DFT results

| Compound | Symmetry | Case | Method | Remark | Result |
|---|---|---|---|---|---|
| ordered In0.25Ga0.25Al0.5P0.75As0.25 | Cm | - | PW91 | - | m_h* (harmonic average over directions) 0.206 m_e; formation energy referenced to the Cm phases of Ga2Al2P3As and In2Al2P3As 3.203 meV per atom |
| ordered Na0.75Li0.25H | Pm-3m | - | PET-MAD-S 1.6+D3(BJ) (machine-learned potential) | - | V/N 12 Å3/atom |
| TiSi3C4 | P3m1 | carbon-site nitrogen (N_C) (site 4 of 4), site fraction 1/16 | LDA | - | substitutional energy -2.1 eV |
| Al6Te3SeS2 | - | two-dimensional (2D) nanosheet | MACE-MPA-0 (machine-learned potential) | - | average in-plane Young's modulus Y_2D 49.27 N/m |
| ordered Hf0.25Zr0.75SnS4 | P2/m | - | r²SCAN | - | m_e* 0.26 m_e |
| rhombohedral perovskite BiAlO3 | - | neutral hydrogen in an interstitial position (H_i), 40-atom supercell, elemental reference states | PBE+D3 | doubtful: it includes the strain energy of another functional's geometry | E_f 2.3 eV |
| FeNbSe4 | P-6m2 | iron-site nickel (Ni_Fe), site fraction 1/4 | rev-vdW-DF2 | - | substitutional energy 0.4 eV |
| monoclinic gallium telluride | - | neutral vacant tellurium site (Va_Te) (site 3 of 3), supercell of 36 atoms, under gallium-rich conditions | optB88-vdW | doubtful: it includes the strain energy of another functional's geometry | E_f 1.3 eV |